Computed values

| Crystal | Space group | System | Method | Volume [A^3/atom] |
|---|---|---|---|---|
| Ni2TeSe3S3 | P31m | (1,1) superlattice | PBEsol | 18.1 |